Calculated properties

Formula; Case; Functional; Remark; E_mix (reference: PbI2 and PbCl2 sheets of the same type) [meV atom⁻¹]
Pb3ICl5; isolated sheet; MACE-MPA-0 (machine-learned potential); doubtful: the cell and its end members may not have kept one structure; 2.549